First-principles data

When the (551) surface plane of hieratite (K2SiF6) is calculated with DFT-r2SCAN, the surface energy per unit area is 0.22 J m⁻². When the (10-17) surface plane of Hf2Nb2Mn6GaAl (R3m) is calculated with DFT-r2SCAN, the surface energy per unit area is 2.18 J m⁻². We ran r2SCAN+U on Mn2SiO6 (P42/mnm) and found that its mean atomic volume is 8.8 Å³/atom. When BaHfSeS2 (P212121) is calculated with r2SCAN+rVV10, the formation energy from the elements is -2.07 eV atom⁻¹. We ran r2SCAN+rVV10 on BiRuF7 (P-1) and found that its calculated direct gap Eg^dir is 0.67 eV. When CrWF7 (P21) is calculated with r2SCAN+U+rVV10, the ρ is 5.15 g/cm³ and the formation energy with respect to competing phases is 14 meV per atom. We ran r2SCAN+rVV10 on the (10-14) surface of TlNdTe2 (R-3m) and found that its surface energy per unit area is 0.42 J m⁻². When La2AlCr2N5 (P-1) is calculated with DFT-r2SCAN, the formation energy from the elements is -1.16 eV atom⁻¹. We ran DFT-PBEsol on Fe3VN4 (P-43m) and found that its bulk modulus is 282 GPa. We ran DFT-r2SCAN on the (104) surface plane of LaMnCoSi2 (P4/nmm) and found that its surface energy per unit area is 1.40 J m⁻². When Cu2Ru2O5 (P1) is calculated with DFT-r2SCAN, the formation energy from the elements is -0.85 eV atom⁻¹. When SrCoO2 (Fdd2) is calculated with r2SCAN+U, the net magnetization is 0.00 μB per atom. We ran DFT-r2SCAN on Ca2CoFe2N3 (Immm) and found that its ρ is 4.69 g/cm³, its formation energy with respect to competing phases is 206 meV per atom, its cohesive energy is 4.53 eV atom⁻¹ and its N(EF) is 0.07 per eV per atom. We ran PBEsol+DMFT at 600 K with a fixed double counting, paramagnetic on NbCrGe (P-62m) (double counting: fixed, bands: pbesol, kelvin: 600) and found that its DMFT-calculated electronic gap of the paramagnet is 0.0 eV, its mass renormalisation factor within DMFT is 2.83, its linear specific-heat coefficient γ (DMFT, per f.u.) is 22.3 mJ/(mol K²), its largest persistent on-site moment along one axis in the paramagnetic DMFT solution is 1.63 Bohr magnetons and its maximum instantaneous local moment along a single axis (DMFT) is 2.60 Bohr magnetons. We ran r2SCAN+rVV10 on Cu5GaO3S (Pc) and found that its calculated direct gap Eg^dir is 0.32 eV. When TlFeO(CO3) (P-1) is calculated with r2SCAN+U, the calculated direct gap Eg^dir is 1.35 eV. We ran the RPA on formation and cohesion (on r2SCAN's orbitals) on CaIrGe2 (Cmcm) and found that its energy of formation from the elements within the RPA is -0.52 eV atom⁻¹ and its cohesive energy in the random-phase approximation is 4.66 eV atom⁻¹. We ran r2SCAN+U on LiNiO2 (I41/amd) and found that its maximum altermagnetic spin splitting is 0.20 eV, its average AM spin splitting is 0.040 eV and its energy of the lowest non-altermagnetic order relative to the lowest altermagnetic order is 4.5 meV per magnetic atom. We ran DFT-r2SCAN on ZrW (R-3m) and found that its net magnetization is 0.01 μB per atom. We ran r2SCAN+rVV10 on NbO(CO3) (P42/mnm) and found that its net magnetization is 0.00 μB per atom. We ran DFT-PBEsol on Ni2AlSi (Fm-3m) and found that its bulk modulus is 198 GPa. Experiment gives GeTeSe (α) a density of 5.6 g/cm³. When GeTeSe (P21/c) is calculated with r2SCAN+rVV10, the ρ is 5.10 g/cm³ and the cohesive energy is 3.26 eV atom⁻¹. When ZrSi2N4 (P-3m1) is calculated with DFT-r2SCAN, the net magnetization is 0.00 μB per atom. When SiNCl (Pca21) is calculated with diffusion Monte Carlo on cohesion (with LDA's fixed nodes), the atomisation energy per atom calculated with diffusion QMC is 5.00 eV atom⁻¹.